We ran HSE06 on r2SCAN geometries on an O atom (bonded to 2 Ga and 1 Zn at 1.83 to 1.95 Å) in amorphous InGaZnO₄ with a low mass density of 5.24 g cm⁻³ (no defects, quench #4) (remark: such values missed their lab check; a learned potential made the glass) and found that its ¹⁷O quadrupole coupling constant (C_Q) is 5.60 MHz.
We ran HSE06 on r2SCAN geometries on an O atom (bonded to 2 In and 2 Zn at 2.05 to 2.18 Å) in amorphous indium zinc oxide with an atomic In:Zn ratio of 1:3 (no defects, quench #1) (remark: such values missed their lab check; a learned potential made the glass) and found that its ¹⁷O quadrupole coupling constant (C_Q) is -1.92 MHz.